- Lu$_3$Gd$_2$Tl$_3$ in P6$_3$/mcm: PBE+U largest spin moment on one atom 7.020 μB